Calculated properties

When the hafnium silicon selenide (001) surface (P4/nmm) is calculated with RPBE (remark: on (001), next to Hf and Se), the barrier to splitting gaseous H2 in RPBE is 2.40 eV, the transition-state energy for splitting H2 in RPBE is 2.40 eV and the energy of H2's fragments side by side in RPBE is 2.15 eV. We ran the study of a molecule's splitting in DFT (RPBE, on a path from the gas that only a learned potential relaxed) on the Be1 Ru2 Si1 (110) surface (Fm3̄m) (remark: on (110)) and found that its barrier to splitting gaseous H2 in RPBE is 0.00 eV. We ran RPBE on the Ga3 Mg3 Ni1 (201̄) surface (C2/m) (remark: on (20−1), next to Ni) and found that its barrier to splitting gaseous H2 in RPBE is 0.61 eV, its transition-state energy for splitting H2 in RPBE is 0.61 eV and its energy of H2's fragments side by side in RPBE is 0.32 eV. We ran RPBE on the n = 2 Ruddlesden–Popper Sr₃Ti₂O₇ (001) surface (remark: on (001), nearest to O and Sr) and found that its barrier to splitting gaseous H2 in RPBE is 0.35 eV and its transition-state energy for splitting H2 in RPBE is 0.35 eV.